{"compound": "Ba2UCuO6", "space_group": "I4/m", "system": "sulfur-on-oxygen substitution (4-fold site), 1/18 substitution", "method": "r²SCAN", "largest spin moment on one atom [μB]": 0.642}
{"compound": "CaV3O8 (110)", "space_group": "C2/m", "system": "film thickness 14.0 Å", "method": "r2SCAN+rVV10", "largest spin moment on one atom [μB]": 0.810}
{"compound": "NdSF", "space_group": "P4/nmm", "method": "HSE12s", "largest spin moment on one atom [μB]": 2.856}
{"compound": "MgZn3W4O16", "space_group": "P2", "system": "neutral O vacancy (site 1 of 8), 24-atom cell", "method": "r²SCAN", "remark": "doubtful", "largest spin moment on one atom [μB]": 0.603}